First-principles data

Within r2SCAN ΔSCF, the B_{N}–O_{N} center in hexagonal boron nitride (at the measured lattice, charge -1, atom: B with 4 B at 1.54 to 1.94 Å, part of the defect) (remark: such values missed their lab check, which had only other elements) is found to have a core-level B 1s binding-energy shift (relative to the perfect crystal) of -7.49 eV, an initial-state part of the B 1s shift (relative to the perfect crystal) of -6.69 eV and a final-state (screening) part of the B 1s shift (relative to the perfect crystal) of -0.80 eV.